Simulation summary

DFT (PBEsol) predicts that Sr2TlTaO6 [Fm-3m] has a lowest optical phonon at the zone centre (negative if imaginary) of -196.4 cm⁻¹, a mean electronic relative permittivity of 4.940, a long-wavelength refractive index (mean over directions) of 2.223 and a birefringence (extraordinary less ordinary index) of 0.000.

DFT (r2SCAN) predicts that W3Rh5 [Amm2] (at 4.5 GPa) has a lowest optical phonon at the zone centre (negative if imaginary) of 99.28 cm⁻¹.

DFT (r2SCAN) gives NaAgGa2Te4 [I-4] (-2.25% biaxial strain in the (001) plane) a lowest optical phonon at the zone centre (negative if imaginary) of 25.32 cm⁻¹.

hybrid DFT (HSE06) predicts that CdCo2P2 [I4/mmm] has a lowest optical phonon at the zone centre (negative if imaginary) of 124.9 cm⁻¹.

DFT (PBEsol) predicts that In2GaAlN4 [P3m1] has a lowest optical phonon at the zone centre (negative if imaginary) of 64.45 cm⁻¹, a mean lattice thermal conductivity at 300 K of 53.12 W/(m K), a lattice thermal conductivity across the c axis at 300 K of 63.02 W/(m K), a lattice thermal conductivity along the c axis at 300 K of 33.32 W/(m K) and a mean lattice thermal conductivity at 300 K with a single isotope of each element of 53.99 W/(m K).

DFT (LDA) gives β-Sn [I41/amd] (-0.8% biaxial strain in the (100) plane) a lowest optical phonon at the zone centre (negative if imaginary) of 47.12 cm⁻¹.

PET-MAD-S 1.6 (machine-learned potential) predicts that W2TiSi2C5 [R3m] (+3% uniaxial strain along [0001], other dimensions held) has a lowest optical phonon at the zone centre (negative if imaginary) of 58.35 cm⁻¹.

PET-OMat-S+D3(BJ) (machine-learned potential) gives As2S3 [Pnma] (on the lattice of Sb2S3) a lowest optical phonon at the zone centre (negative if imaginary) of -72.44 cm⁻¹.

DFT (PBEsol) gives MgYAlSn2 [P3m1] a lowest optical phonon at the zone centre (negative if imaginary) of 78.56 cm⁻¹.

r2SCAN+D3(BJ) gives HgI2 [Cmc21] (at 1 GPa) a lowest optical phonon at the zone centre (negative if imaginary) of 12.98 cm⁻¹.

AM05 predicts that CsNbO3 [P4mm] has a lowest optical phonon at the zone centre (negative if imaginary) of 82.20 cm⁻¹.

r2SCAN+D3(BJ) predicts that Hf2SSe2Te [P3m1] (-0.75% uniaxial strain along [11-20]) has a lowest optical phonon at the zone centre (negative if imaginary) of 20.25 cm⁻¹.

hybrid DFT (HSE06) gives Y2ZrScP2 [Immm] (-1.6% biaxial strain in the (001) plane) a lowest optical phonon at the zone centre (negative if imaginary) of 121.3 cm⁻¹.

hybrid DFT (HSE06) gives W5Ag [Cmmm] (+1% biaxial strain in the (001) plane) a lowest optical phonon at the zone centre (negative if imaginary) of -27.61 cm⁻¹.

r2SCAN+D3(BJ) predicts that Mo2ReSSe5 [Cm] (-1.6% biaxial strain in the (001) plane) has a lowest optical phonon at the zone centre (negative if imaginary) of 65.86 cm⁻¹.

DFT (PBEsol) predicts that AuCdAlTe3 [Cm] has a lowest optical phonon at the zone centre (negative if imaginary) of 23.10 cm⁻¹.

hybrid DFT (HSE06) gives Cd3Zn2Se3STe [Cm] (+1% uniaxial strain along [010]) a lowest optical phonon at the zone centre (negative if imaginary) of 36.20 cm⁻¹.

hybrid DFT (HSE06) gives CuAl2-type Fe2B a lowest optical phonon at the zone centre (negative if imaginary) of -134.8 cm⁻¹.

DFT (r2SCAN) gives Ta4W3 [I4/mmm] a lowest optical phonon at the zone centre (negative if imaginary) of 50.23 cm⁻¹.

DFT (r2SCAN) predicts that InNbO4 [P2/c] (at 2 GPa) has a lowest optical phonon at the zone centre (negative if imaginary) of 121.2 cm⁻¹.

DFT (LDA) gives Rb2AuCuSe2 [C2/m] a lowest optical phonon at the zone centre (negative if imaginary) of 23.28 cm⁻¹.

hybrid DFT (HSE06) predicts that Cu5SnSb [P4/mmm] (remark: doubtful: it relaxed to a cell whose proportions differ from the given one's by over 8%) has a lowest optical phonon at the zone centre (negative if imaginary) of 61.71 cm⁻¹.

DFT (r2SCAN) gives IrWO5 [Amm2] a lowest optical phonon at the zone centre (negative if imaginary) of 81.30 cm⁻¹.

HSE06+D3(BJ) predicts that SiSTe [R-3m] (+1.5% biaxial strain in the (0001) plane) has a lowest optical phonon at the zone centre (negative if imaginary) of 31.57 cm⁻¹.

DFT (PBEsol) gives ZrAl2Ge [I4/mmm] a lowest optical phonon at the zone centre (negative if imaginary) of 90.19 cm⁻¹, a resistivity from phonons at 300 K (in the basal plane) of 30.38 μΩ cm, a resistivity from phonons at 300 K (along c) of 18.87 μΩ cm, an electron-phonon coupling constant λ of 0.467 and an electrons' mean free path at 300 K of 5.864 nm.

DFT (r2SCAN) gives Al5N2P2Sb [R3m] (+2.25% uniaxial strain along [11-20]) a lowest optical phonon at the zone centre (negative if imaginary) of 51.81 cm⁻¹.

EAM (force field) predicts that MoNi5 [Cmmm] (at 8 GPa) has a lowest optical phonon at the zone centre (negative if imaginary) of 179.3 cm⁻¹.

DFT (r2SCAN) predicts that K2SnH6 [P-3m1] has a lowest optical phonon at the zone centre (negative if imaginary) of 97.70 cm⁻¹.

hybrid DFT (HSE06) predicts that Ti3MoSi2 [Fmm2] (+2% uniaxial strain along [010], other dimensions held) has a lowest optical phonon at the zone centre (negative if imaginary) of 164.4 cm⁻¹.

DFT (PBEsol) predicts that CaNiAu [Imma] has a lowest optical phonon at the zone centre (negative if imaginary) of 66.85 cm⁻¹, an electron-phonon coupling constant λ of 0.128 and an electrons' mean free path at 300 K of 15.09 nm.

MACE-MPA-0 (machine-learned potential) gives In2Ag2SnSb [P4mm] a lowest optical phonon at the zone centre (negative if imaginary) of 27.42 cm⁻¹.

DFT (r2SCAN) predicts that SrNiLiGa [R3m] has a lowest optical phonon at the zone centre (negative if imaginary) of 75.72 cm⁻¹.